Al8Ti in I4/mmm, (001)-oriented surface, 5.8 Å thick layer by r2SCAN -> work function 4.31 eV